* ordered Sn0.375Si0.625 (P1): PBEsol cell length a 4.128 Å, unit-cell parameter b 7.151 Å, cell length c 7.155 Å, calculated density 4.135 g/cm³, average nearest-neighbor distance ⟨d_NN⟩ 2.442 Å, average distance from Sn to its 4 nearest neighbors 2.614 Å
* Sc2AlN3 (C2/m), oxygen atom occupying a nitrogen lattice site (O_N) (site 4 of 4), x_O = 16.7%: PBE cell length a 16.34 Å, unit-cell parameter b 3.150 Å, cell length c 5.351 Å, change in average atomic volume 1.244 %
* Ga2AlAs2Sb (P3m1), iron atom occupying a gallium lattice site (Fe_Ga) (next to 1 As and 3 Sb), on 1 of 8 sublattice sites: PBE cell length a 4.132 Å, cell length c 10.33 Å, ⟨d_NN⟩ (dopant site, 4-fold coordination) 2.492 Å, change in average atomic volume -1.541 %
* Ca2Mn3O8 (C2/m), antimony atom occupying a manganese lattice site (Sb_Mn) (site 2 of 2), on 1 of 6 sublattice sites: PBEsol cell length a 10.99 Å, unit-cell parameter b 5.948 Å, cell length c 4.948 Å, ⟨d_NN⟩ (dopant site, 6-fold coordination) 2.030 Å, change in average atomic volume 3.235 %
* ordered Ga0.75Al0.25N (C2/m): PBE cell length a 9.899 Å, unit-cell parameter b 2.984 Å, cell length c 5.172 Å, calculated density 6.451 g/cm³, average nearest-neighbor distance ⟨d_NN⟩ 2.089 Å, β angle of the conventional unit cell 99.99 degrees
* tetragonal perovskite KNbO3: PBE cell length a 3.993 Å, cell length c 4.224 Å [experiment: a = 3.997, c = 4.064 Å (tetragonal, phase above 224 C)]
* FeNiB2 (Amm2), silver atom occupying a nickel lattice site (Ag_Ni), on 1 of 6 sublattice sites: PBEsol cell length a 3.003 Å, unit-cell parameter b 2.913 Å, cell length c 7.367 Å, ⟨d_NN⟩ (dopant site, 7-fold coordination) 2.260 Å, change in average atomic volume 3.813 %
* LiSbBr4 (R-3m): PBE+D3(BJ) cell length a 4.104 Å, cell length c 32.59 Å
* HfVO4 (I-4m2): PBEsol cell length a 3.843 Å, cell length c 9.932 Å, calculated density 6.644 g/cm³, average nearest-neighbor distance ⟨d_NN⟩ 1.946 Å, average distance from Hf to its 6 nearest neighbors 2.054 Å
* SnPtS4 (C2/m): PBE+D3(BJ) cell length a 12.45 Å, unit-cell parameter b 3.616 Å, cell length c 6.258 Å, calculated density 6.002 g/cm³, average nearest-neighbor distance ⟨d_NN⟩ 2.429 Å, β angle of the conventional unit cell 119.7 degrees
* InAl2N3 (P3m1), Cd substituting for Al (site 2 of 4), 1 in 12: r2SCAN cell length a 3.280 Å, cell length c 15.92 Å, ⟨d_NN⟩ (dopant site, 4-fold coordination) 2.241 Å, change in average atomic volume 2.533 %
* ordered CoNiSi0.5Ge0.5 (Pm), gold atom occupying a nickel lattice site (Au_Ni) (site 1 of 4), x_Au = 12.5%: PBE cell length a 5.124 Å, unit-cell parameter b 3.776 Å, cell length c 7.255 Å, ⟨d_NN⟩ (dopant site, 13-fold coordination) 2.685 Å, change in average atomic volume 3.350 %
* rock salt CaSe, phosphorus atom occupying a selenium lattice site (P_Se), on 1 of 16 sublattice sites: PBE cell length a 5.958 Å, ⟨d_NN⟩ (dopant site, 6-fold coordination) 2.939 Å, change in average atomic volume -0.298 %
* RhAl, (110)-oriented slab, approximately 8 Å thick: PBE cell length a 3.010 Å, unit-cell parameter b 4.256 Å, average nearest-neighbor distance ⟨d_NN⟩ 2.556 Å, geometric thickness (center to center of the outermost atoms) 6.450 Å
* YScInN3 (P3m1), lanthanum atom occupying an yttrium lattice site (La_Y) (site 1 of 2), on 1 of 6 sublattice sites: PBEsol cell length a 3.340 Å, cell length c 15.94 Å, ⟨d_NN⟩ (dopant site, 6-fold coordination) 2.448 Å, change in average atomic volume 1.512 %
* In5NP2As2 (Cm): r2SCAN cell length a 7.120 Å, unit-cell parameter b 4.111 Å, cell length c 17.02 Å
* Au2In2SnSb (Pmm2): PBEsol cell length a 4.666 Å, unit-cell parameter b 4.692 Å, cell length c 13.35 Å
* Pt5S5Se3Te2 (Cm), Bi substituting for Pt (next to 1 S, 3 Se and 2 Te), 20% Bi: PBE+D3(BJ) cell length a 22.80 Å, unit-cell parameter b 3.687 Å, cell length c 8.474 Å, ⟨d_NN⟩ (dopant site, 6-fold coordination) 2.934 Å, change in average atomic volume 10.55 %
* In2AlGa5 (Fmmm), Hg substituting for Ga (12-fold site), 10% Hg: PBE cell length a 6.193 Å, unit-cell parameter b 8.082 Å, cell length c 13.55 Å, ⟨d_NN⟩ (dopant site, 12-fold coordination) 3.091 Å, change in average atomic volume 2.149 %
* BaFe2Se3 (Cmcm): LDA cell length a 8.828 Å, unit-cell parameter b 10.67 Å, cell length c 5.261 Å
* HInO2 (Pmn2_1), zinc atom occupying an indium lattice site (Zn_In), on 1 of 8 sublattice sites: PBE cell length a 3.305 Å, unit-cell parameter b 4.632 Å, cell length c 5.345 Å, ⟨d_NN⟩ (dopant site, 6-fold coordination) 2.150 Å, change in average atomic volume -1.705 %
* ordered WS1.5Se0.5 (P3m1), chlorine atom occupying a selenium lattice site (Cl_Se), on 1 of 4 sublattice sites: rev-vdW-DF2 cell length a 3.185 Å, cell length c 12.62 Å, ⟨d_NN⟩ (dopant site, 3-fold coordination) 2.519 Å, change in average atomic volume -0.673 %
* Cu3Ge (P-6m2), iron atom occupying a copper lattice site (Fe_Cu) (next to 12 Cu), x_Fe = 8.33%: PBEsol cell length a 2.685 Å, cell length c 8.264 Å, ⟨d_NN⟩ (dopant site, 12-fold coordination) 2.608 Å, change in average atomic volume 0.306 %
* C14 ScFe2 (P63/mmc), Mn substituting for Fe (site 1 of 2), 12.5% Mn: PBEsol cell length a 4.829 Å, cell length c 7.876 Å, ⟨d_NN⟩ (dopant site, 6-fold coordination) 2.418 Å, change in average atomic volume -0.380 %
* W2MoReS8 (Pm): PBE+D3(BJ) cell length a 7.033 Å, unit-cell parameter b 3.143 Å, cell length c 9.416 Å, calculated density 7.319 g/cm³, average nearest-neighbor distance ⟨d_NN⟩ 2.401 Å, β angle of the conventional unit cell 98.92 degrees
* Li3MnO2F2 (Cmmm), cadmium atom occupying a manganese lattice site (Cd_Mn), on 1 of 4 sublattice sites: PBEsol cell length a 5.776 Å, unit-cell parameter b 8.621 Å, cell length c 2.872 Å, ⟨d_NN⟩ (dopant site, 4-fold coordination) 2.138 Å, change in average atomic volume 3.410 %
* InP (Imm2), Sn substituting for P, under -1.2% of biaxial strain in the (110) plane, 1 in 16: PBE cell length a 4.155 Å, unit-cell parameter b 4.311 Å, cell length c 5.876 Å, ⟨d_NN⟩ (dopant site, 4-fold coordination) 2.739 Å, change in average atomic volume 1.343 %
* Si3N4, (0001)-oriented slab, approximately 7 Å thick: PBEsol cell length a 7.627 Å, average nearest-neighbor distance ⟨d_NN⟩ 1.681 Å, geometric thickness (center to center of the outermost atoms) 6.395 Å
* hcp Ti, substitutional hafnium (Hf_Ti), +1.6% biaxial strain in the (0001) plane, 1/36 doping: PBEsol cell length a 2.943 Å, cell length c 4.557 Å, ⟨d_NN⟩ (dopant site, 12-fold coordination) 2.932 Å, change in average atomic volume 0.511 %
* W6C5 (C2/m): PBEsol cell length a 5.263 Å, unit-cell parameter b 9.115 Å, cell length c 5.241 Å, calculated density 16.29 g/cm³, average nearest-neighbor distance ⟨d_NN⟩ 2.139 Å, β angle of the conventional unit cell 109.4 degrees
* ordered In0.5Ga0.5S (P6_3mc), lead atom occupying an indium lattice site (Pb_In), on 1 of 8 sublattice sites: PBE+D3(BJ) cell length a 3.743 Å, cell length c 15.91 Å, ⟨d_NN⟩ (dopant site, 4-fold coordination) 2.700 Å, change in average atomic volume 1.460 %
* ZrTiS3Se (P3m1), As substituting for S (site 3 of 3), 1 in 12: PBE+D3(BJ) cell length a 3.537 Å, cell length c 11.35 Å, ⟨d_NN⟩ (dopant site, 3-fold coordination) 2.546 Å, change in average atomic volume -0.542 %